Compound; System; Theory; Remark; Result
α-Al2O3; P(Al), total magnetic moment 0 μB for q = -2 and 1 μB for q = -3; DD-r²SCAN + one-dimensional multiphonon theory with HSE06 coupling; "a lower electronic state was found; one charge is never the lowest (negative U); the carrier changes its orbital on the way; from an extrapolated curve; such values missed their lab check badly, and real capture can be far faster"; direct multiphonon capture cross-section at 300 K (electron capture at charge -2) 8.1e-20 cm²
wurtzite GaN with Y on 33.3% of the cation sites; stress-free, one quasi-random Ga32Y16N48 cell, single domain; GGA-PBEsol; not checked against measurements; "elastic constant C11 226 GPa; elastic constant C12 123 GPa; elastic constant C13 114 GPa; elastic constant C33 202 GPa; elastic constant C44 59 GPa"
dissociation of gaseous GaH2(OH2) into GaH2 and H2O; -; r²SCAN-D4//ωB97X-D3(BJ); not checked against measurements; bond dissociation energy at 0 K 0.43 eV
Mg-Ta co-doped wurtzite AlN with 25% Mg and 12.5% Ta on the cation sites; (0001) layer biaxially strained by +3%, one Al30Mg12Ta6N48 quasirandom cell, no configurational averaging; r²SCAN; not checked against measurements; "static permittivity perpendicular to c (at fixed strain) 9.47; static permittivity along c (at fixed strain) 13.05"
O-vacancy defect in an a-In-Ga-O film composition of In:Ga = 1:5 (atomic); S5 (180-atom structural model); HISS + transition-state theory with r²SCAN prefactors; "a learned potential made the glass; not checked against measurements"; "activation energy of the defect's diffusivity (charge +2, 100 to 400 °C) 1.68 eV; log10 of the diffusivity's Arrhenius prefactor in cm²/s (charge +2, 100 to 400 °C) -0.7"
bare W(110); bis(cyclopentadienyl)dimethylhafnium adsorbed, 1.13 nm² cell, gas at 10 Pa; transition-state theory on optB88-vdW//r²SCAN+rVV10; "not checked against measurements; the adsorbed molecule has a nearly broken bond"; log10 of the equilibrium fractional coverage by the intact molecule, ignoring reactions (250 °C) 0.0
(111) ISF in zb-Zn0.5Cd0.5Se (random alloy); neglecting segregation; r²SCAN; this method missed its lab check; fault energy 5.5 mJ/m²
an isolated pair of neutral H and Co atoms; lowest electronic state found, classical scattering by the repulsive part of the potential, by centre-of-mass energy; scalar-relativistic PBE0; not checked against measurements; "momentum-transfer cross section (at 100 eV) 0.725 Å²; momentum-transfer cross section (at 300 eV) 0.344 Å²; momentum-transfer cross section (at 1000 eV) 0.122 Å²; momentum-transfer cross section (at 3000 eV) 0.0358 Å²"